amorphous GaZnO_x (Ga/Zn = 1/1), O atom (neighbours Ga at 1.77 Å (which has 4 O), Ga at 1.78 Å (4 O)), quenched, defect-free, sample ID 8, 1 eV broadening applied, energy calibrant: measured ZnO peak
functional: r²SCAN with a full core hole
remark: not checked against measurements; a learned potential made the glass
X-ray absorption cross-section σ at O K-edge peak 1 of 3: 1.07 Mb
O K-edge XAS peak cross-section (peak 2 of 3): 0.46 Mb
photoabsorption cross-section σ at the 3rd of 3 O K-edge peaks: 0.47 Mb

non-crystalline In–Ga–Zn oxide with [In]:[Ga]:[Zn] = 3:2:1, O atom (neighbours Ga at 1.86 Å (which has 4 O), In at 2.19 Å (6 O), In at 2.36 Å (6 O), In at 2.54 Å (6 O)), quenched, defect-free, sample ID 8, 1 eV broadening applied, energy calibrant: measured ZnO peak
functional: r²SCAN with half a core hole
remark: not checked against measurements; a learned potential made the glass
X-ray absorption cross-section σ at O K-edge peak 1 of 3: 0.93 Mb
O K-edge XAS peak cross-section (peak 2 of 3): 1.30 Mb
photoabsorption cross-section σ at the 3rd of 3 O K-edge peaks: 0.46 Mb

amorphous InGaO_x (In/Ga = 2/1), O atom (neighbours Ga at 1.89 Å (which has 4 O), Ga at 1.94 Å (4 O), In at 2.39 Å (6 O); 3.24 Å from the defect) at an O vacancy (charge 0; the missing O was bonded to 1 In and 2 Ga; nearest metals In at 1.7 Å, Ga at 1.8 Å, Ga at 2.5 Å, Ga at 3.3 Å and In at 3.4 Å), broadened by 1 eV, energy scale aligned to the experimental peak of ZnO
functional: LAK with a full core hole on r²SCAN geometries
remark: not checked against measurements; a learned potential made the glass; includes a lasting rearrangement of the glass
X-ray absorption cross-section σ at O K-edge peak 1 of 3: 1.27 Mb
O K-edge XAS peak cross-section (peak 2 of 3): 0.63 Mb
photoabsorption cross-section σ at the 3rd of 3 O K-edge peaks: 0.43 Mb

InGaZnO4 (amorphous, low density, 5.53 g/cm³), O atom (neighbours Zn at 1.87 Å (which has 4 O), In at 2.03 Å (4 O), In at 2.08 Å (5 O)), quenched, defect-free, sample ID 6, 1 eV broadening applied, energy calibrant: measured ZnO peak
functional: LAK with a full core hole on r²SCAN geometries
remark: not checked against measurements; a learned potential made the glass
X-ray absorption cross-section σ at O K-edge peak 1 of 5: 0.94 Mb
O K-edge XAS peak cross-section (peak 2 of 5): 0.74 Mb
photoabsorption cross-section σ at the 3rd of 5 O K-edge peaks: 0.76 Mb
σ_abs at the 4th of 5 O K-edge maxima: 0.44 Mb
σ_abs at the 5th of 5 O K-edge maxima: 0.38 Mb

amorphous Ga2O3 (a-Ga2O3), O atom (neighbours Ga at 1.88 Å (which has 4 O), Ga at 1.93 Å (4 O), Ga at 1.94 Å (5 O); 2.36 Å from the defect) at an O vacancy (charge 0; the missing O was bonded to 3 Ga; nearest metals Ga at 1.5 Å, Ga at 1.6 Å, Ga at 2.1 Å, Ga at 3.2 Å and Ga at 3.4 Å), broadened by 1 eV, energy scale aligned to the experimental peak of ZnO
functional: LAK with a full core hole on r²SCAN geometries
remark: not checked against measurements; a learned potential made the glass
X-ray absorption cross-section σ at O K-edge peak 1 of 3: 0.91 Mb
O K-edge XAS peak cross-section (peak 2 of 3): 0.86 Mb
photoabsorption cross-section σ at the 3rd of 3 O K-edge peaks: 0.76 Mb

amorphous InGaO_x (In/Ga = 1/2), O atom (neighbours Ga at 1.91 Å (which has 5 O), In at 2.07 Å (5 O), In at 2.15 Å (7 O)), quenched, defect-free, sample ID 3, 1 eV broadening applied, energy calibrant: measured ZnO peak
functional: LAK with a full core hole on r²SCAN geometries
remark: not checked against measurements; a learned potential made the glass
X-ray absorption cross-section σ at O K-edge peak 1 of 3: 0.92 Mb
O K-edge XAS peak cross-section (peak 2 of 3): 0.73 Mb
photoabsorption cross-section σ at the 3rd of 3 O K-edge peaks: 0.72 Mb

non-crystalline In–Ga–Zn oxide with [In]:[Ga]:[Zn] = 2:3:1, O atom (neighbours Ga at 1.96 Å (which has 5 O), Zn at 1.98 Å (4 O), In at 2.07 Å (5 O), In at 2.48 Å (6 O)), quenched, defect-free, sample ID 2, 1 eV broadening applied, energy calibrant: measured ZnO peak
functional: r²SCAN with half a core hole
remark: not checked against measurements; a learned potential made the glass
X-ray absorption cross-section σ at O K-edge peak 1 of 3: 1.00 Mb
O K-edge XAS peak cross-section (peak 2 of 3): 0.93 Mb
photoabsorption cross-section σ at the 3rd of 3 O K-edge peaks: 0.53 Mb

non-crystalline In–Ga–Zn oxide with [In]:[Ga]:[Zn] = 1:3:6, O atom (neighbours Ga at 1.86 Å (which has 4 O), Zn at 2.02 Å (4 O), Zn at 2.03 Å (4 O), Zn at 2.11 Å (4 O)), quenched, defect-free, sample ID 8, 1 eV broadening applied, energy calibrant: measured ZnO peak
functional: r²SCAN with a full core hole
remark: not checked against measurements; a learned potential made the glass
X-ray absorption cross-section σ at O K-edge peak 1 of 4: 1.47 Mb
O K-edge XAS peak cross-section (peak 2 of 4): 1.24 Mb
photoabsorption cross-section σ at the 3rd of 4 O K-edge peaks: 0.36 Mb
σ_abs at the 4th of 4 O K-edge maxima: 0.49 Mb